[r2SCAN+U] CaMoO6Y2 in P1: average electron effective mass = 7.70 m_e